Computed values

SrPdBr6 [R-3, no. 148] (uniaxial strain ∥ [1-100]: +1%) was studied in DFT-HSE06, where its volume equals 31.3 Å^3/atom.
Within DFT-PBEsol, Li2Ga3AlIn2 [Immm] is found to have a volume of 18.4 Å^3/atom.
Within r2SCAN+D3(BJ), C14H12F12I2N2 [P-1, no. 2] (under 6 GPa pressure) (remark: without LO-TO splitting) is found to have an ω_max(Γ) of 3225 cm^-1.
Within DFT-PBEsol, Rh2CoGe [I4/mmm] is found to have a m_L (most magnetic element) of 0.112 μ_B, a polycrystalline shear modulus in the Voigt-Reuss-Hill approximation of 87.00 GPa, an E_Hill of 232.4 GPa, an elastic constant C11 of 311.5 GPa, an elastic constant C12 of 179.3 GPa and an elastic constant C13 of 207.4 GPa.